Simulation summary

cleavage of the Mo–O bond by HCl in water for the MoO<sub>2</sub>(OH)-OMoO<sub>2</sub>OH cluster model of MoO<sub>3</sub>, pathway with the new ligand coordinating to the metal first, 3 additional explicit waters, preformed etchant complex at 1 mol/L by r2SCAN-D4/SMD//B3LYP-D4 (remark: this method missed its lab check; the metal has fewer neighbors than in many solids, so may react far more easily than its film; the metal may hold too few waters; ωB97M-V's barriers on metals are below measured ones; forms with a further bridge, which can be much lower, were left out) -> maximum Gibbs energy rise from the reactants or any minimum to a later transition state at 25 °C 80.5 kJ mol⁻¹, log10(k<sub>Eyring</sub>/s⁻¹) per bond at 25 °C with 1 mol/L pre-associated etchant -1.3
wet-etch step in which aqueous F⁻ breaks the Si-O bond of the SiO<sub>2</sub> cluster model Si(OSiH<sub>3</sub>)(OH)<sub>2</sub>-OH, 1 M etchant, 3 more waters treated explicitly, associative channel by r2SCAN-D4/SMD//B3LYP-D4 (remark: this method missed its lab check) -> maximum Gibbs energy rise from the reactants or any minimum to a later transition state at 25 °C 67.9 kJ mol⁻¹, log₁₀(k<sub>TST</sub>/s⁻¹) per bond (25 °C, [etchant] = 1 M) 0.9
neutral Si–Ge bond hydrolysis in Si(GeH<sub>3</sub>)<sub>2</sub>(OH)–GeH<sub>3</sub> (SiGe cluster model) in water, extra explicit H2O: 3, medium: pure water, mechanism: direct with no adduct, not the lowest path found by ωB97M-V/C-PCM//B3LYP-D4 (remark: this method missed its lab check; ωB97M-V's barriers for Ge and SiGe are far above those from measured etch rates) -> maximum Gibbs energy rise from the reactants or any minimum to a later transition state at 25 °C 99.5 kJ mol⁻¹
aqueous cleavage of the Ga-N bond of [Ga(OH)3-NH2]⁻ (a cluster model of GaN in an alkali) by H2O2 (keeping its O-O bond), 3 additional explicit water molecules, 1 M etchant, pathway in which the metal first binds the incoming group by ωB97M-V/SMD//B3LYP-D4 (remark: this method missed its lab check; the metal has fewer neighbors than in many solids, so may react far more easily than its film; the metal may hold too few waters; ωB97M-V's barriers on metals are below measured ones) -> maximum Gibbs energy rise from the reactants or any minimum to a later transition state at 25 °C 30.9 kJ mol⁻¹, log₁₀(k<sub>TST</sub>/s⁻¹) per bond (25 °C, [etchant] = 1 M) 7.4
Si(OSiH<sub>3</sub>)<sub>2</sub>(OH)–OSiH<sub>3</sub> + H2O (aqueous Si–O cleavage assisted by H<sub>3</sub>PO<sub>4</sub>, SiO<sub>2</sub> cluster model), 1 M etchant, 3 more waters treated explicitly, associative channel by LC-ωPBE-D3(BJ)/SMD//B3LYP-D4 (remark: this method missed its lab check) -> maximum Gibbs energy rise from the reactants or any minimum to a later transition state at 25 °C 66.3 kJ mol⁻¹, log₁₀(k<sub>TST</sub>/s⁻¹) per bond (25 °C, [etchant] = 1 M) 1.2
attack of aqueous HF that severs the Zn–O bond of Zn(OH)(H<sub>2</sub>O)<sub>2</sub>–OZn(OH)(H<sub>2</sub>O)<sub>2</sub> (a molecular model of indium, gallium, zinc or tin oxides such as IGZO or ITO), 3 additional explicit water molecules, 1 M etchant, pathway in which the metal first binds the incoming group by LC-ωPBE-D3(BJ)/SMD//B3LYP-D4 (remark: this method missed its lab check; the metal has fewer neighbors than in many solids, so may react far more easily than its film; the metal may hold too few waters; ωB97M-V's barriers on metals are below measured ones; forms with a further bridge, which can be much lower, were left out) -> maximum Gibbs energy rise from the reactants or any minimum to a later transition state at 25 °C 40.1 kJ mol⁻¹, log₁₀(k<sub>TST</sub>/s⁻¹) per bond (25 °C, [etchant] = 1 M) 5.8
Ti-N scission by H<sub>2</sub>SO<sub>4</sub> at an oxidized Ti nitride surface (aqueous, cluster model Ti(OH)<sub>3</sub>-NHTi(OH)<sub>3</sub>), 3 additional explicit water molecules, 1 M pre-associated etchant, alternative to the lowest pathway found, incoming group binds to the metal first by ωB97M-V/SMD//B3LYP-D4 (remark: this method missed its lab check; the metal has fewer neighbors than in many solids, so may react far more easily than its film; the metal may hold too few waters; ωB97M-V's barriers on metals are below measured ones; forms with a further bridge, which can be much lower, were left out) -> maximum Gibbs energy rise from the reactants or any minimum to a later transition state at 25 °C 53.1 kJ mol⁻¹
SiON wet-etch step in which H<sub>3</sub>PO<sub>4</sub> cleaves the Si-O bond of the model cluster Si(NH<sub>2</sub>)<sub>2</sub>(OH)-OSiH<sub>3</sub> in water, 1 M etchant, 3 more waters treated explicitly, associative channel by ωB97M-V/SMD//B3LYP-D4 (remark: this method missed its lab check; probably overstates the barrier, as another protonated group would leave first; a lower path may exist) -> maximum Gibbs energy rise from the reactants or any minimum to a later transition state at 25 °C 72.4 kJ mol⁻¹, log₁₀(k<sub>TST</sub>/s⁻¹) per bond (25 °C, [etchant] = 1 M) 0.1, base-10 logarithm of the second-order rate constant per bond in L/(mol·s) from the Eyring equation at 25 °C and infinite dilution 10.0
aqueous oxidation of the Si-Si bond of Si(SiH3)(CH3)(OH)-SiH3 (a cluster model of silicon with carbon) by H2O2, reactants plus 3 explicit H2O, etchant conc. 1 M, multistep oxidative route by r2SCAN-D4/SMD//B3LYP-D4 (remark: this method missed its lab check) -> maximum Gibbs energy rise from the reactants or any minimum to a later transition state at 25 °C 88.9 kJ mol⁻¹, log₁₀(k<sub>TST</sub>/s⁻¹) per bond (25 °C, [etchant] = 1 M) -2.8
aqueous cleavage of the Si-C bond of Si(OH)3-CH=CH2 (a cluster model of a low-k film, as made or after a plasma) by HF, 3 additional explicit water molecules, 1 M etchant, direct pathway without an adduct, not the lowest path found by ωB97M-V/C-PCM//B3LYP-D4 (remark: this method missed its lab check) -> maximum Gibbs energy rise from the reactants or any minimum to a later transition state at 25 °C 156.6 kJ mol⁻¹
the aqueous cleavage of the Si-O bond of SiH(OSiH3)2-OSiH3 (a cluster model of hydrogen silsesquioxane) by HF with H3O⁺, 3 further explicit waters, etchant at 1 mol/L, its parts already together, an alternative to the lowest path found, associative path by ωB97M-V/C-PCM//B3LYP-D4 (remark: this method missed its lab check) -> maximum Gibbs energy rise from the reactants or any minimum to a later transition state at 25 °C 84.9 kJ mol⁻¹
aqueous reaction Sn(OH)<sub>3</sub>-OSi(OH)<sub>3</sub> + F⁻ (Sn–O cleavage, Sn silicate cluster model), 3 additional explicit water molecules, 1 M etchant, pathway in which the metal first binds the incoming group by ωB97M-V/SMD//B3LYP-D4 (remark: this method missed its lab check; the metal has fewer neighbors than in many solids, so may react far more easily than its film; the metal may hold too few waters; ωB97M-V's barriers on metals are below measured ones; forms with a further bridge, which can be much lower, were left out) -> maximum Gibbs energy rise from the reactants or any minimum to a later transition state at 25 °C 35.7 kJ mol⁻¹, log₁₀(k<sub>TST</sub>/s⁻¹) per bond (25 °C, [etchant] = 1 M) 6.5